Compound	Space group	System	Functional	Remark	Result
Fe<sub>2</sub>CrCSn	#123	-1.5% uniaxial strain along [001]	r2SCAN+rVV10	-	net moment 1.27 μB per atom
AuAlS<sub>2</sub>	#84	-	HSE06+D3(BJ)	-	computed smallest direct gap 4.545 eV
CaMnSn	#129	-	DFT-LDA	not the ground state	density of states within about 0.2 eV of the Fermi level 0.924 states/eV per atom; spin polarisation near the Fermi level -36.64 %; largest spin moment on one atom 3.772 μB
LuAu<sub>2</sub>GaS<sub>4</sub>	#82	-	HSE	-	lowest optical phonon at the zone centre (negative if imaginary) -35.03 cm⁻¹
Rb<sub>4</sub>MgP<sub>2</sub>	#166	on the lattice of Rb4CdP2	HSEsol	-	computed band gap 1.01 eV
AgCuSn	I4/mmm	-	PET-OMAD-S (machine-learned potential)	-	lowest optical phonon at the zone centre (negative if imaginary) 59.69 cm⁻¹
Ti6AgGe	P-6m2	on the lattice of Ti6AgSn	MS1	doubtful: the average over energy may be far from the value at the Fermi level itself, and can even change the other way	density of states within about 0.2 eV of the Fermi level 1.130 states/eV per atom
In3AlPAs3	Pmm2	at 4 GPa	DFT-LDA	-	computed band gap 0.60 eV
silver aluminum telluride	#31	+1.6% biaxial strain in the (100) plane	DFT-LDA	-	density of states within about 0.2 eV of the Fermi level 0.027 states/eV per atom; energy relative to the unstrained cell 3.558 meV/atom; mean in-plane stress, positive in tension 1.211 GPa
MoRh2Zn	I4/mmm	on the lattice of TaRh2Zn	r²SCAN	-	density of states within about 0.2 eV of the Fermi level 0.891 states/eV per atom; mean Fermi velocity 2.891 10⁵ m/s; Drude plasma energy (mean over directions) 4.101 eV; Drude plasma energy (in the basal plane) 3.547 eV; Drude plasma energy (along c) 5.028 eV; resistivity times mean free path, ρλ (mean over directions) 10.54 10⁻¹⁶ Ω m²
GaB<sub>4</sub>As<sub>3</sub>PSb	#1	-	r²SCAN	-	energy of formation -0.07 eV per atom
Sc<sub>2</sub>InGaN<sub>4</sub>	#10	+1.6% biaxial strain in the (001) plane	r²SCAN	-	longest distance from Sc to its first shell of neighbours 2.290 Å; strain normal to the (001) plane -0.713 %